H-covered GaN(000-1) surface, reaction AlCH3(g) + H* → AlH(CH3)* (insertion in a surface bond) at a surface N atom, 3/4 ML H, 1.05 nm² supercell by r²SCAN+rVV10 → Bader charge on the reacting N atom in the transition state -1.53 e, Bader charge on the reacting H atom in the transition state -0.31 e, Bader charge on the reacting Al atom in the transition state 1.75 e